| compound | space group | method | result |
|---|---|---|---|
| GaIn₂Ni₉ | P4/mmm | r2SCAN | net magnetization 0.23 μB/atom |
| K₂BaC₂O₆ | R3̄m | r2SCAN | formation energy -2.12 eV/atom |
| IrCo₂Nb | Cmcm | r2SCAN | C11 363 GPa; C12 172 GPa; C13 111 GPa; C22 411 GPa; C23 106 GPa; C33 420 GPa |
| AgFeF5 | C2/c | r2SCAN+U | elastic shear modulus 21.3 GPa; elastic modulus 51.7 GPa; Poisson's coefficient ν 0.21; ρ_calc 4.33 g/cm3; hydrostatic bulk modulus 28.4 GPa; universal elastic anisotropy index 15 |
| PtTiSi | P6̄2m | HSE06 | calculated bandgap 0.00 eV |
| MnZnKBr₅ | C2/c | r2SCAN+U+rVV10 | highest spin moment in any atom-centred sphere 4.50 μ_B; relative energy of the lowest-lying non-altermagnetic spin structure (lowest altermagnet taken as zero) -0.5 meV per magnetic atom |
| In₅AgSe₄S₄ | P4̄2m | r2SCAN+rVV10 | S quadrupolar coupling constant C_Q (absolute value) 13.6 MHz; highest S NQR frequency 6.85 MHz |
| MnCoO₄ | P2/m | HSE06 | calculated smallest direct band-gap energy E_g,dir 2.62 eV |
| Ti2MoGe2 | P4/mbm | r2SCAN | electron occupation of the 3d subshell per titanium atom 2.9; band center ε_3d − E_F of occupied Ti states -2.13 eV; electron occupation of the 4d subshell per molybdenum atom 5.4; band center ε_4d − E_F of occupied Mo states -2.15 eV; electron occupation of the 4s subshell per germanium atom 1.3; band center ε_4s − E_F of occupied Ge states -9.75 eV |
| VKCsBr₆ | Cm | r2SCAN+U+rVV10 | m(V) 1.11 μ_B |
| GaRu₃Sc₄ | R3̄m | r2SCAN | gallium electric field gradient (V_zz) -0.74 ×10²¹ V/m²; Ga quadrupolar asymmetry parameter η_Q 0.00; Ga quadrupolar coupling constant C_Q (absolute value) 3.07 MHz; highest Ga NQR frequency 1.53 MHz |
| Zn₄RhNi | C2/m | r2SCAN | width of the energy range where the principal components of Re ε differ in sign 0.00 eV; interband ε_2 averaged over 800–2500 nm 27 |